Computed values

r2SCAN run on orthorhombic Mg₂PdAg₅ (space group Pbam) finished: dNN(Mg–Pd) = 2.76 Å, Ag–Ag nearest-neighbor distance = 2.84 Å
r2SCAN run on La6RuZn5 (space group Immm) finished: dNN(La–Ru) = 3.04 Å, dNN(La–Zn) = 3.14 Å
r²SCAN+rVV10 run on Cs(NH3)2Te (space group C2/c) finished: dNN(N–H) = 1.02 Å, dNN(H–Te) = 2.88 Å, dNN(Cs–N) = 3.27 Å
r2SCAN run on tetragonal HfCu₂Si₂ (space group I4/mmm) finished: Si–Si nearest-neighbor distance = 2.26 Å, dNN(Cu–Si) = 2.33 Å, dNN(Hf–Si) = 2.86 Å
r²SCAN+rVV10 run on K2Cd3Ge2S8 (space group C2) finished: dNN(Ge–S) = 2.20 Å, dNN(Cd–S) = 2.43 Å, dNN(K–S) = 3.10 Å
r²SCAN+rVV10 run on tetragonal Ca₄YSe₅ (space group I4/m) finished: dNN(Y–Se) = 2.89 Å, dNN(Ca–Se) = 2.92 Å
r²SCAN+U+rVV10 run on monoclinic Tl₂HgMnCl₆ (space group C2/m) finished: dNN(Mn–Cl) = 2.51 Å, dNN(Hg–Cl) = 2.56 Å, dNN(Tl–Cl) = 3.21 Å
r²SCAN+rVV10 run on trigonal La₂YP₃ (space group P3̄m1) finished: dNN(Y–P) = 2.89 Å, dNN(La–P) = 2.99 Å
r²SCAN+rVV10 run on monoclinic Ac₃ONSe₂ (space group C2/m) finished: dNN(Ac–N) = 2.32 Å, dNN(Ac–O) = 2.52 Å, dNN(Ac–Se) = 3.08 Å
r2SCAN run on monoclinic Ta₆Nb₃Te₂S₃ (space group P2₁/m) finished: dNN(Nb–S) = 2.48 Å, dNN(Ta–S) = 2.48 Å, Ta–Ta nearest-neighbor distance = 2.83 Å, dNN(Ta–Te) = 2.86 Å
r2SCAN run on triclinic Ta₉Te₈ (space group P1) finished: Ta–Ta nearest-neighbor distance = 2.64 Å, dNN(Ta–Te) = 2.77 Å
r2SCAN run on monoclinic Sc₂HfZn₈ (space group C2/m) finished: Zn–Zn nearest-neighbor distance = 2.28 Å, dNN(Hf–Zn) = 2.78 Å, dNN(Sc–Zn) = 2.78 Å